First-principles data

VSb in P6/mmm, no. 191 by r²SCAN -> density of electronic states g(E) within roughly 0.4 eV on either side of the Fermi level 0.768 states/eV per atom
ordered Cd0.5Hg0.5S in R-3m, no. 166 by GGA-PBEsol -> density of electronic states g(E) within roughly 0.4 eV on either side of the Fermi level 0.342 states/eV per atom